| Crystal | Space group | Theory | Result |
|---|---|---|---|
| Y5Co4 | C2/m | r2SCAN | calculated band gap 0.0 eV |
| CsLiInBr3 | P21/m | r2SCAN+rVV10 | mean electron mass 1.10 m_e |
| Sc6Zn5In | Immm | r2SCAN | net moment 0.0 μB/atom |
| CaRuPtGe<sub>2</sub> | I-4m2 | r2SCAN | plasma frequency 4.12 eV; rms Fermi velocity 6.46 ×10⁵ m/s; resistivity times mean free path 18.9 ×10⁻¹⁶ Ω m²; lowest plasma frequency 3.76 eV; highest plasma frequency 4.76 eV; resistivity times mean free path along best axis 15.1 ×10⁻¹⁶ Ω m² |
| SrHgCdF6 | P-31c | r2SCAN | energy of formation -2.7 eV/atom |
| SrZrSb | P4/nmm | r2SCAN+rVV10 | mean Bader charge (Sr) 1.30 e; mean Bader charge (Zr) 0.62 e; mean Bader charge (Sb) -1.92 e |
| Ti<sub>6</sub>BSe<sub>2</sub> | P-62m | r2SCAN | shear modulus 86.3 GPa; Young's modulus 218 GPa; Poisson ratio 0.26; density 5.72 g/cm³; hydrostatic bulk modulus 152 GPa; universal anisotropy index 0.14 |
| CsTlVCl6 | C2 | r2SCAN+U+rVV10 | electrons per atom (filled shells, Cs 5p) 6.0; band centre from the valence band top (filled shells, Cs 5p) -6.90 eV; electrons per atom (filled shells, Tl 6s) 1.9; band centre from the valence band top (filled shells, Tl 6s) -3.19 eV; electrons per atom (filled shells, Tl 6p) 0.8; electrons per atom (filled shells, V 3d) 3.3 |
| CsScVF<sub>6</sub> | Imma | r2SCAN+U | electrons per atom (filled shells, Cs 5p) 6.0; band centre from the valence band top (filled shells, Cs 5p) -10.08 eV; electrons per atom (filled shells, Sc 3d) 1.0; band centre from the valence band top (filled shells, Sc 3d) -7.83 eV; electrons per atom (filled shells, V 3d) 3.4; band centre from the valence band top (filled shells, V 3d) -1.06 eV |
| Ta<sub>3</sub>W<sub>2</sub>Mo<sub>3</sub> | Immm | r2SCAN | calculated band gap with spin-orbit coupling 0.00 eV |
| HfZrIr<sub>4</sub>Zn<sub>2</sub> | P4/mmm | r2SCAN | wavelength (dip in reflectance) 490 nm; reflectance (dip in reflectance) 35 % |
| Na2CaUCl8 | P2/m | r2SCAN+U | sizes of spin moments (with spin-orbit coupling, U) 1.76 μB; net spin moment (with spin-orbit coupling) 1.89 μB per formula unit |